{"formula": "aqueous cleavage of the Si-Si bond of SiF-Si under the dimer of a nine-atom cage cut from Si(100) and capped with H (a cluster model of silicon) by HF", "case": "3 extra explicit H2O, [etchant] = 1 M, associative pathway", "xc": "r²SCAN-D4/SMD//B3LYP-D4", "remark": "this method missed its lab check; the change with temperature is unreliable", "log₁₀(k_TST/s⁻¹) per bond (80 °C, [etchant] = 1 M)": -0.7}
{"formula": "aqueous Si(OSiH₃)(NH₂)₂-NHSiH₃ + HF + H₃O⁺ reaction (Si–N cleavage, silicon oxynitride cluster model)", "case": "associative reaction path, 1 M etchant as a preformed complex, 3 added explicit waters", "xc": "PBE0-D3(BJ)/SMD//B3LYP-D4", "remark": "this method missed its lab check; the change with temperature is unreliable; probably overstates the barrier, as another protonated group would leave first; ωB97M-V's Si-N barriers are far below those from measured etch rates", "log₁₀(k_TST/s⁻¹) per bond (80 °C, [preassociated etchant] = 1 M)": 9.2}